Calculated properties

According to PBEsol, a (110)-oriented surface of AlRu2W in Fm-3m, cubic (4.3-Å-thick slab) has a near-Fermi-level density of states (DOS, window half-width ≈ 0.2 eV) of 0.529 states/eV per atom.
According to LDA, a (110)-oriented surface of Cu8Rh in I4/mmm, tetragonal (10.7-Å-thick slab) has a near-Fermi-level density of states (DOS, window half-width ≈ 0.2 eV) of 0.439 states/eV per atom.
At the HSE06 level, the (110) surface of YAu3Ga2 in C2/m (8.5 Å film) shows a near-Fermi-level density of states (DOS, window half-width ≈ 0.2 eV) of 0.358 states/eV per atom.
At the PBEsol level, a (010)-oriented surface of Co2Ge3 in C2/c, monoclinic (7.4-Å-thick slab) shows a near-Fermi-level density of states (DOS, window half-width ≈ 0.2 eV) of 0.444 states/eV per atom.
According to r²SCAN+D3(BJ), SnY2C in R-3m, rhombohedral has a near-Fermi-level density of states (DOS, window half-width ≈ 0.2 eV) of 0.272 states/eV per atom and an average vF of 6.713 10⁵ m/s.
At the HSE12s level, a (100)-oriented surface of Bi2In3Ba2 in C2/m, monoclinic (17.3-Å-thick slab) shows a near-Fermi-level density of states (DOS, window half-width ≈ 0.2 eV) of 0.420 states/eV per atom.
At the r²SCAN+D3(BJ) level, IrSr2O3 in Immm, orthorhombic shows a near-Fermi-level density of states (DOS, window half-width ≈ 0.2 eV) of 0.254 states/eV per atom.
At the vdW-DF-cx level, a (10-10) surface slab of AuPd2Sc3Mg3 (film thickness ~12 Å, plane indexed on the ordered lattice, In replacing the outermost Mg atoms) shows a near-Fermi-level density of states (DOS, window half-width ≈ 0.2 eV) of 0.806 states/eV per atom.
According to optPBE-vdW, a (101) surface slab of Au3Zr2Mg (~12 Å thick ({301} of the parent tetragonal lattice)) has a near-Fermi-level density of states (DOS, window half-width ≈ 0.2 eV) of 0.824 states/eV per atom.
At the r2SCAN level, a (100)-oriented surface of Pt2PuSi2 in P4/nmm, tetragonal (8.4-Å-thick slab) (remark: not the ground state) shows a near-Fermi-level density of states (DOS, window half-width ≈ 0.2 eV) of 0.673 states/eV per atom, a degree of spin polarisation around EF of 57.61 % and a largest local spin magnetic moment μ_spin of 5.170 μ_B.
According to BLYP, CuYbAs2 in P4/nmm, tetragonal has a near-Fermi-level density of states (DOS, window half-width ≈ 0.2 eV) of 0.266 states/eV per atom.
At the rev-vdW-DF2 level, a (100)-oriented surface of Ni2Pt3Co in C2/m, monoclinic (6.5-Å-thick slab) shows a near-Fermi-level density of states (DOS, window half-width ≈ 0.2 eV) of 1.543 states/eV per atom, a degree of spin polarisation around EF of -65.15 % and a largest local spin magnetic moment μ_spin of 2.008 μ_B.
According to v2-sregTM, a (11-20)-oriented surface of AlMoTiC in P63mc, hexagonal (7.5-Å-thick slab) has a near-Fermi-level density of states (DOS, window half-width ≈ 0.2 eV) of 0.584 states/eV per atom.
At the HSE06 level, CuRh8 in I4/mmm, tetragonal shows a near-Fermi-level density of states (DOS, window half-width ≈ 0.2 eV) of 1.090 states/eV per atom.
At the LDA level, a (100)-oriented surface of Al3Ga2O8 in C2/m, monoclinic (9.0-Å-thick slab) shows a near-Fermi-level density of states (DOS, window half-width ≈ 0.2 eV) of 0.622 states/eV per atom.
According to HSE06, a (100)-oriented surface of CuAg4 in I4/m, tetragonal (9.5-Å-thick slab) (remark: doubtful) has a near-Fermi-level density of states (DOS, window half-width ≈ 0.2 eV) of 0.222 states/eV per atom.
At the r2SCAN level, the (101) surface of VAu3 in P4/nmm (9.1 Å film) shows a near-Fermi-level density of states (DOS, window half-width ≈ 0.2 eV) of 0.556 states/eV per atom.
According to r2SCAN, Ti6NO2 in P-31m, trigonal has a near-Fermi-level density of states (DOS, window half-width ≈ 0.2 eV) of 0.634 states/eV per atom.
According to HISS, the (100) surface of Y8ZnAl2 in C2/m (8.8 Å film) has a near-Fermi-level density of states (DOS, window half-width ≈ 0.2 eV) of 0.506 states/eV per atom.
At the HSEsol level, AuAg4In in P3m1 shows a near-Fermi-level density of states (DOS, window half-width ≈ 0.2 eV) of 0.253 states/eV per atom.
According to HSE06+D3(BJ), a two-dimensional (2D) nanosheet of Bi2InSe4 in R-3m, rhombohedral (layer number N = 1) has a near-Fermi-level density of states (DOS, window half-width ≈ 0.2 eV) of 0.662 states/eV per atom.
At the PBEsol level, CoHf2Si2 in C2/m, monoclinic shows a near-Fermi-level density of states (DOS, window half-width ≈ 0.2 eV) of 0.630 states/eV per atom, a VRH shear modulus G of 102.5 GPa, a modulus of elasticity (Hill average) of 258.5 GPa, a Poisson's ratio (Hill) of 0.261, a polycrystalline longitudinal elastic wave velocity vl of 5.535 km/s and a transverse elastic wave velocity in the polycrystal of 3.148 km/s.
According to PBEsol, Hf2TiNbN4 in R3m has a near-Fermi-level density of states (DOS, window half-width ≈ 0.2 eV) of 0.345 states/eV per atom.
According to optB86b-vdW+SOC, a (11-20)-oriented surface of U2AsN2 in P-3m1, trigonal (7.6-Å-thick slab) (remark: doubtful: the cells may be in different spin or electronic states, so their differences needn't come from the stated change) has a near-Fermi-level density of states (DOS, window half-width ≈ 0.2 eV) of 1.946 states/eV per atom, a largest local spin magnetic moment μ_spin of 1.036 μ_B and a largest single-atom μ_orb (magnitude) of 1.582 μ_B.
According to PBEsol, a (001)-oriented surface of IrRu in Pmma, orthorhombic (9.4-Å-thick slab) has a near-Fermi-level density of states (DOS, window half-width ≈ 0.2 eV) of 1.506 states/eV per atom.
At the PBEsol level, a (001)-oriented surface of BiRhCa in Pnma, orthorhombic (15.9-Å-thick slab) (remark: doubtful: this method may have relaxed the cell to another structure than the given one) shows a near-Fermi-level density of states (DOS, window half-width ≈ 0.2 eV) of 0.643 states/eV per atom.
According to r²SCAN+rVV10, the (110) surface of MoNiAu2 in P4mm (5.8 Å film) has a near-Fermi-level density of states (DOS, window half-width ≈ 0.2 eV) of 0.940 states/eV per atom.
At the MGGAC level, CaCoSb2 in P4/nmm shows a near-Fermi-level density of states (DOS, window half-width ≈ 0.2 eV) of 0.524 states/eV per atom, a degree of spin polarisation around EF of -17.06 % and a largest local spin magnetic moment μ_spin of 1.436 μ_B.
According to HSE06, a (001) surface slab of Y2Sb (slab thickness of about 8 Å) has a near-Fermi-level density of states (DOS, window half-width ≈ 0.2 eV) of 0.725 states/eV per atom.
At the PBEsol level, a (101)-oriented surface of Co6BaAs4 in I4/mmm, tetragonal (3.7-Å-thick slab) (remark: doubtful) shows a near-Fermi-level density of states (DOS, window half-width ≈ 0.2 eV) of 1.041 states/eV per atom, a degree of spin polarisation around EF of 6.62 % and a largest local spin magnetic moment μ_spin of 1.310 μ_B.
At the r²SCAN+SOC level, a (010)-oriented surface of PdSr3P4 in Immm, orthorhombic (13.6-Å-thick slab) shows a near-Fermi-level density of states (DOS, window half-width ≈ 0.2 eV) of 0.362 states/eV per atom.
At the PBEsol level, HgSbP in P3m1, trigonal shows a near-Fermi-level density of states (DOS, window half-width ≈ 0.2 eV) of 0.298 states/eV per atom and an average vF of 9.459 10⁵ m/s.